CdMnGeO4 (space group Imma), ε_biax = -1.2% in the (001) plane by MACE-MPA-0 (machine-learned potential) -> elastic strain energy 1.675 meV/atom, mean in-plane stress (negative in compression) -1.777 GPa
ordered Ge0.75Si0.25 (space group R-3m), ε_biax = +2% in the (0001) plane by GFN1-xTB (tight binding) -> elastic strain energy 8.148 meV/atom, mean in-plane stress (negative in compression) 2.671 GPa
ordered In0.5Ga0.5Se (space group I222), ε_biax = +2.4% in the (001) plane by DFT-PBEsol -> elastic strain energy 5.624 meV/atom, mean in-plane stress (negative in compression) 1.598 GPa
MoCrO6 (space group Amm2), +2.4% biaxial strain in the (001) plane by PET-OMAD-S (machine-learned potential) -> elastic strain energy 8.864 meV/atom, mean in-plane stress (negative in compression) 4.366 GPa
hexagonal graphite (C), strained +2.25% in shear between [1-100] and [11-20] by r²SCAN+rVV10 -> elastic strain energy 6.316 meV/atom, shear stress 10.29 GPa
ordered Ge0.5Si0.5O2 (space group Cmmm), uniaxial strain ε = +0.5% along [100] by MACE-MPA-0 (machine-learned potential) -> elastic strain energy 0.303 meV/atom, longitudinal stress in uniaxial tension (+) or compression (−) 2.199 GPa
CdPb5O6, 2D slab, +1% in-plane uniaxial strain perpendicular to the shortest lattice vector, other dimensions fixed by DFT-PBEsol -> elastic strain energy 0.178 meV/atom, in-plane uniaxial stress (+ tensile, − compressive) 0.285 N/m
MnPd2 (space group Pnma), ε_biax = +2% in the (001) plane by MACE-MPA-0 (machine-learned potential) -> elastic strain energy 8.445 meV/atom, mean in-plane stress (negative in compression) 4.247 GPa
B1 ZnO, +2% axial strain along [110] at fixed cross-section by rigid-ion Morse (force field) -> elastic strain energy 3.732 meV/atom, longitudinal stress in uniaxial tension (+) or compression (−) 6.436 GPa
FeTaO2Se2 (space group P2/m), uniaxial strain ε = +1.5% along [001] by PET-OMat-S (machine-learned potential) -> elastic strain energy 1.035 meV/atom, longitudinal stress in uniaxial tension (+) or compression (−) 1.379 GPa
Pb2ZrNbO6 (space group P4mm), ε_biax = -1.2% in the (001) plane by SevenNet-l3i5 (machine-learned potential) -> elastic strain energy 2.406 meV/atom, mean in-plane stress (negative in compression) -1.817 GPa
Sn2GeSi5 (space group Pm), +4.5% biaxial strain in the (100) plane by DFT-PBEsol -> elastic strain energy 41.81 meV/atom, mean in-plane stress (negative in compression) 5.739 GPa
alpha-WO3 (space group P4/nmm), ε_biax = -3% in the (110) plane by DFT-PBE -> elastic strain energy 40.99 meV/atom, mean in-plane stress (negative in compression) -16.43 GPa
ZrNCl, 2D slab, uniaxial ΔL/L_0 = +1.5% along the in-plane direction orthogonal to a shortest lattice vector by SevenNet-0 (machine-learned potential) -> elastic strain energy 1.213 meV/atom, in-plane uniaxial stress (+ tensile, − compressive) 1.337 N/m
tetragonal InTe (space group I4/mcm), +2.25% shear strain between [001] and [100] by SevenNet-0 (machine-learned potential) -> elastic strain energy -0.011 meV/atom, shear stress 0.026 GPa
GaAlO3 (space group R32), +1.5% biaxial (0001) strain at constant perpendicular cell length by PET-OMAD-S (machine-learned potential) -> elastic strain energy 7.123 meV/atom, mean in-plane stress (negative in compression) 8.060 GPa
CrCo2Al (space group Fm-3m), +1.5% biaxial strain in the (111) plane, other dimensions held by DFT-PBEsol (remark: doubtful) -> elastic strain energy 8.132 meV/atom
GeSSe, 2D slab, uniaxial ΔL/L_0 = -2.4% along the in-plane direction orthogonal to a shortest lattice vector by DFT (LDA) -> elastic strain energy 2.379 meV/atom, in-plane uniaxial stress (+ tensile, − compressive) -1.090 N/m
Rb2PdTe2 (space group Immm), ε_biax = +3% in the (001) plane by DFT-PBE -> elastic strain energy 10.70 meV/atom, mean in-plane stress (negative in compression) 1.473 GPa
ordered AlP0.5As0.5 (space group Cm), uniaxial strain ε = +1% along [100] by DFT-PBE -> elastic strain energy 0.896 meV/atom, longitudinal stress in uniaxial tension (+) or compression (−) 1.271 GPa
ZrCl4 (space group P2/c), -4.5% axial strain along [010] at fixed cross-section by MACE-MPA-0+D3(BJ) (machine-learned potential) -> elastic strain energy 4.582 meV/atom, longitudinal stress in uniaxial tension (+) or compression (−) -1.267 GPa
HfZr2Ni3Al3 (space group Amm2), ε_biax = +4.5% in the (001) plane by MACE-MPA-0 (machine-learned potential) -> elastic strain energy 36.37 meV/atom, mean in-plane stress (negative in compression) 7.482 GPa
ZnIn2Se4 (space group I-4), ε_biax = +1% in the (001) plane by DFT-PBEsol (remark: doubtful: the pseudopotential, basis or grid may have caused an error) -> elastic strain energy 2.078 meV/atom
IrCoSi2 (space group P21), uniaxial strain ε = -1.2% along [001] by MACE-MPA-0 (machine-learned potential) -> elastic strain energy 1.136 meV/atom, longitudinal stress in uniaxial tension (+) or compression (−) -2.537 GPa
ordered Mg0.75Cd0.25O (space group Pm-3m), +2% biaxial (110) strain at constant perpendicular cell length by rev-vdW-DF2 -> elastic strain energy 8.790 meV/atom, mean in-plane stress (negative in compression) 6.580 GPa
Cd6S3Se2Te (space group P31m), +3% uniaxial strain along [1-100] by DFT-PBE -> elastic strain energy 3.134 meV/atom, longitudinal stress in uniaxial tension (+) or compression (−) 1.229 GPa
ordered Mg0.5Zn0.5O (space group Cm), -3% biaxial (001) strain at constant perpendicular cell length by rigid-ion Morse (force field) -> elastic strain energy 22.90 meV/atom, mean in-plane stress (negative in compression) -11.06 GPa
Pt5Ni3Ge2Si6 (space group Pm), uniaxial strain ε = +1.5% along [100] by PET-OMat-S (machine-learned potential) -> elastic strain energy 1.642 meV/atom, longitudinal stress in uniaxial tension (+) or compression (−) 2.344 GPa
CaF2-type NiSi2, uniaxial strain ε = -3% along [001] by PET-OMAD-S (machine-learned potential) -> elastic strain energy 4.701 meV/atom, longitudinal stress in uniaxial tension (+) or compression (−) -3.832 GPa
HfNiGe (space group F-43m), ε_biax = -2% in the (001) plane by MACE-MPA-0+D3(BJ) (machine-learned potential) -> elastic strain energy 11.30 meV/atom, mean in-plane stress (negative in compression) -5.695 GPa
Ta2WRu (space group P4/mmm), uniaxial strain ε = -1.5% along [110] by PET-OMat-S (machine-learned potential) -> elastic strain energy 3.278 meV/atom, longitudinal stress in uniaxial tension (+) or compression (−) -4.222 GPa
ordered Sn0.3Si0.2Ge0.5 (space group R3m), +1.6% axial strain along [0001] at fixed cross-section by GFN1-xTB (tight binding) -> elastic strain energy 2.373 meV/atom, longitudinal stress in uniaxial tension (+) or compression (−) 1.785 GPa